## Ru(0001)/pseudobrookite-type Ta$_3$N$_5$(110) interface
r²SCAN+rVV10 results
equilibrium interfacial distance d$_0$: 1.46 Å

## ErAu$_2$ contact on Si(110)
r²SCAN with HSE06 band edges results
remark: this method failed its lab check; 4f levels left out
n-type barrier height: 0.51 eV
p-type barrier height: 0.61 eV

## P42/mnm SnO2(100) on P-1 Te3SeO8(001)
r²SCAN+rVV10 with HSE06 band edges results
valence band offset ΔE$_v$ (positive if lower in the substrate): -1.08 eV
conduction band offset ΔE$_c$ (positive if lower in the substrate): -2.14 eV

## 1L PdS$_2$/CoSi$_2$(111) interface
r²SCAN+rVV10 results
remark: the sheet didn't stay whole
work per unit area to rigidly separate the interface: 1.122 J m⁻²
monolayer–substrate separation: 2.30 Å
contact work function: 5.247 eV
vacuum-level shift ΔE$_{vac}$ upon sheet adsorption: -0.412 eV

## Pb contact on AlAs(110)
DFT (r2SCAN) results
interfacial energy per unit area (γ$_{int}$): 0.78 J m⁻²

## CuAl(001)/BiCuS$_2$(001) interface
r²SCAN+rVV10 results
remark: this method failed a lab check: work of separation
interface separation energy: 1.40 J m⁻²

## largely disordered Al$_3$Pt deposited on amorphous ZrO$_2$, interfacial oxygen 7 nm⁻²
DFT (r2SCAN) results
remark: a learned potential made the glass; this method failed its lab check
effective work function of the metal on the dielectric: 3.393 eV

## Al$_3$Sc(111)/TiSi$_2$(111) (C54 type) interface
r²SCAN+rVV10 results
work of interfacial separation per unit area: 1.96 J m⁻²
interfacial work of adhesion (bounded above by 2γ of the metal): 1.96 J m⁻²
wetting angle: 72 °
equilibrium interfacial distance d$_0$: 1.86 Å